Simulation summary

At the r2SCAN level, InZn4La5 (P4/mmm, tetragonal) shows a La-5d N(E_F) per eV per La atom of 1.24, a La-4f N(E_F) per eV per La atom of 0.13, a Zn-3d N(E_F) per eV per Zn atom of 0.017, an In-5s N(E_F) per eV per In atom of 0.045 and an In-5p N(E_F) per eV per In atom of 0.54.
At the r2SCAN level, Al2AuMn (P4/mmm, tetragonal) shows a Mn-3d N(E_F) per eV per Mn atom of 0.63, an Au-5d N(E_F) per eV per Au atom of 0.084 and an Al-3p N(E_F) per eV per Al atom of 0.21.
According to r2SCAN, In3PtMg3Ge2 (P-62m, hexagonal) has a Pt-5d N(E_F) per eV per Pt atom of 0.040, an In-5s N(E_F) per eV per In atom of 0.028, an In-5p N(E_F) per eV per In atom of 0.13, a Ge-4s N(E_F) per eV per Ge atom of 0.007 and a Ge-4p N(E_F) per eV per Ge atom of 0.34.
At the r²SCAN+rVV10 level, URhCsSe3 (Cmcm, orthorhombic) shows a Rh-4d N(E_F) per eV per Rh atom of 0.64, a U-6d N(E_F) per eV per U atom of 0.074, a U-5f N(E_F) per eV per U atom of 0.96 and a Se-4p N(E_F) per eV per Se atom of 0.087.
At the r2SCAN level, SnAu4AgMg2 (R-3m, rhombohedral) shows an Ag-4d N(E_F) per eV per Ag atom of 0.049, an Au-5d N(E_F) per eV per Au atom of 0.054, a Sn-5s N(E_F) per eV per Sn atom of 0.091 and a Sn-5p N(E_F) per eV per Sn atom of 0.39.
According to r2SCAN, RhNi3B2 (C2/m, monoclinic) has a Ni-3d N(E_F) per eV per Ni atom of 0.40, a Rh-4d N(E_F) per eV per Rh atom of 0.59 and a B-2p N(E_F) per eV per B atom of 0.098.
At the r2SCAN level, CuPt3Y2 (P63/mmc, hexagonal) shows an Y-4d N(E_F) per eV per Y atom of 0.46, a Pt-5d N(E_F) per eV per Pt atom of 0.15 and a Cu-3d N(E_F) per eV per Cu atom of 0.12.
At the r2SCAN level, tantalum digermanide (P4/nmm, tetragonal) shows a Ta-5d N(E_F) per eV per Ta atom of 0.69, a Ge-4s N(E_F) per eV per Ge atom of 0.011 and a Ge-4p N(E_F) per eV per Ge atom of 0.14.
At the r2SCAN level, Au2Ag3Ca3 (P-62m, hexagonal) shows a Ca-3d N(E_F) per eV per Ca atom of 0.30, an Ag-4d N(E_F) per eV per Ag atom of 0.026 and an Au-5d N(E_F) per eV per Au atom of 0.035.
At the r2SCAN level, Mg2Pd2Au3 (C2/m) shows a Pd-4d N(E_F) per eV per Pd atom of 0.21 and an Au-5d N(E_F) per eV per Au atom of 0.070.
At the r2SCAN level, In3Ba (P63/mmc, hexagonal) shows a Ba-5d N(E_F) per eV per Ba atom of 0.64, an In-5s N(E_F) per eV per In atom of 0.043 and an In-5p N(E_F) per eV per In atom of 0.41.
According to r2SCAN, Sc5SiS4 (I4/m, tetragonal) has a Sc-3d N(E_F) per eV per Sc atom of 0.68, a Si-3p N(E_F) per eV per Si atom of 0.11 and a S-3p N(E_F) per eV per S atom of 0.057.
At the r²SCAN+rVV10 level, AuLaSb (P3m1, trigonal) shows a La-5d N(E_F) per eV per La atom of 1.12, a La-4f N(E_F) per eV per La atom of 0.098, an Au-5d N(E_F) per eV per Au atom of 0.092, a Sb-5s N(E_F) per eV per Sb atom of 0.013 and a Sb-5p N(E_F) per eV per Sb atom of 0.19.
At the r2SCAN level, AgPtPd2Ba6 (R3, rhombohedral) shows a Ba-5d N(E_F) per eV per Ba atom of 0.68, a Pd-4d N(E_F) per eV per Pd atom of 0.059, a Pt-5d N(E_F) per eV per Pt atom of 0.059 and an Ag-4d N(E_F) per eV per Ag atom of 0.014.
At the r2SCAN level, Ga6NiMgCa2 (P-3m1, trigonal) shows a Ca-3d N(E_F) per eV per Ca atom of 0.38, a Ni-3d N(E_F) per eV per Ni atom of 0.38, a Ga-4s N(E_F) per eV per Ga atom of 0.055 and a Ga-4p N(E_F) per eV per Ga atom of 0.34.
At the r2SCAN level, Ca4Pd3Si (Pmm2) shows a Ca-3d N(E_F) per eV per Ca atom of 0.31, a Pd-4d N(E_F) per eV per Pd atom of 0.13 and a Si-3p N(E_F) per eV per Si atom of 0.99.
According to r2SCAN, GaCo2Nb2 (Immm, orthorhombic) has a Nb-4d N(E_F) per eV per Nb atom of 0.92, a Co-3d N(E_F) per eV per Co atom of 0.84, a Ga-4s N(E_F) per eV per Ga atom of 0.039 and a Ga-4p N(E_F) per eV per Ga atom of 0.50.
According to r²SCAN+rVV10, AuCuTe2 (C2/m, monoclinic) has a Cu-3d N(E_F) per eV per Cu atom of 0.12, an Au-5d N(E_F) per eV per Au atom of 0.091, a Te-5s N(E_F) per eV per Te atom of 0.012 and a Te-5p N(E_F) per eV per Te atom of 0.39.
At the r²SCAN+rVV10 level, NbFe2S3 (P21/m, monoclinic) shows a Fe-3d N(E_F) per eV per Fe atom of 0.28, a Nb-4d N(E_F) per eV per Nb atom of 0.21 and a S-3p N(E_F) per eV per S atom of 0.082.
At the r2SCAN level, WHoC2 (Pnma, orthorhombic) shows a Ho-5d N(E_F) per eV per Ho atom of 0.27, a W-5d N(E_F) per eV per W atom of 0.48 and a C-2p N(E_F) per eV per C atom of 0.15.
According to r2SCAN, Y11Si10 (I4/mmm, tetragonal) has an Y-4d N(E_F) per eV per Y atom of 0.74 and a Si-3p N(E_F) per eV per Si atom of 0.19.
At the r2SCAN level, ZnIr2Hf3 (P4/mmm, tetragonal) shows a Hf-5d N(E_F) per eV per Hf atom of 0.57, an Ir-5d N(E_F) per eV per Ir atom of 0.54 and a Zn-3d N(E_F) per eV per Zn atom of 0.012.
At the r²SCAN+rVV10 level, RuLa6Sb2 (P-62m, hexagonal) shows a La-5d N(E_F) per eV per La atom of 0.84, a La-4f N(E_F) per eV per La atom of 0.077, a Ru-4d N(E_F) per eV per Ru atom of 0.41, a Sb-5s N(E_F) per eV per Sb atom of 0.016 and a Sb-5p N(E_F) per eV per Sb atom of 0.10.
At the r2SCAN level, Al3Pd2Sm (P6/mmm, hexagonal) shows a Sm-5d N(E_F) per eV per Sm atom of 0.61, a Pd-4d N(E_F) per eV per Pd atom of 0.21 and an Al-3p N(E_F) per eV per Al atom of 0.38.
According to r2SCAN, La2Ni5Pt5 (Pmmm) has a La-5d N(E_F) per eV per La atom of 0.25, a La-4f N(E_F) per eV per La atom of 0.051, a Ni-3d N(E_F) per eV per Ni atom of 0.82 and a Pt-5d N(E_F) per eV per Pt atom of 0.49.
According to r²SCAN+rVV10, AgS4 (C2/m) has an Ag-4d N(E_F) per eV per Ag atom of 0.11 and a S-3p N(E_F) per eV per S atom of 0.20.
According to r2SCAN, ZnMn2S4 (Fd-3m) has a Zn-3d N(E_F) per eV per Zn atom of 0.018, a Mn-3d N(E_F) per eV per Mn atom of 0.50 and a S-3p N(E_F) per eV per S atom of 0.45.
At the r2SCAN level, BaMg2AgSi (I4mm) shows a Ba-5d N(E_F) per eV per Ba atom of 0.67, an Ag-4d N(E_F) per eV per Ag atom of 0.031 and a Si-3p N(E_F) per eV per Si atom of 0.46.
According to r2SCAN, Li4(O2)3 (Cc) has an O-2p N(E_F) per eV per O atom of 0.48.
According to r2SCAN, Sn5Ga2La5 (C2/m, monoclinic) has a La-5d N(E_F) per eV per La atom of 0.63, a La-4f N(E_F) per eV per La atom of 0.073, a Ga-4s N(E_F) per eV per Ga atom of 0.049, a Ga-4p N(E_F) per eV per Ga atom of 0.18, a Sn-5s N(E_F) per eV per Sn atom of 0.039 and a Sn-5p N(E_F) per eV per Sn atom of 0.25.
According to r2SCAN, Nb2FeB2 (Immm) has a Nb-4d N(E_F) per eV per Nb atom of 0.42, a Fe-3d N(E_F) per eV per Fe atom of 0.54 and a B-2p N(E_F) per eV per B atom of 0.11.
At the r2SCAN level, Zn5Ti2Ge (Pbam, orthorhombic) shows a Ti-3d N(E_F) per eV per Ti atom of 1.15, a Zn-3d N(E_F) per eV per Zn atom of 0.010, a Ge-4s N(E_F) per eV per Ge atom of 0.004 and a Ge-4p N(E_F) per eV per Ge atom of 0.078.